Crystal; Case; Functional; Distance between the Cu-Cu neighbours that the load stretches most (at the highest stress) [Å]; Radius of the largest void, to the nearest nucleus (at the highest stress) [Å]; Largest lateral slip between neighbouring atoms (at the highest stress) [Å]
Te substituting for Cu at the Σ5 (310)[001] symmetric tilt grain boundary in fcc Cu; one Te atom per 0.20 nm² of boundary, pulled along its normal at 0 K with the lateral lattice held, 40-site bicrystal 3.6 Å across at its narrowest with boundaries 12 Å apart, strain counted from the clean bicrystal's length; r²SCAN; 3.73; 2.2; 0.6